First-principles data

When S_Se (site 4 of 6) in monoclinic MgCd3Zn2Se6 (Cm, #8) (1 in 18) is calculated with PBEsol, the energy of substitution is -0.27 eV.
When In_Ga in hexagonal Sc3GaO (P63/mmc, #194) (1 in 6) is calculated with OFR2 (remark: doubtful: it includes the strain energy of another functional's geometry), the energy of substitution is 0.12 eV.
When Mg_Zn in monoclinic RbLiZnO2 (C2/m, #12) (1 in 6) is calculated with r2SCAN, the energy of substitution is -2.12 eV.
When Sb_Mo in hexagonal MoAl5 (P6322, #182) (1 in 8) is calculated with mBEEF (remark: doubtful: it includes the strain energy of another functional's geometry), the energy of substitution is 4.05 eV.